When Zn2SnGePAs3 (space group P1) is calculated with MS1 (remark: doubtful: the cell isn't fully relaxed), the formation energy from the elements is -0.17 eV atom⁻¹.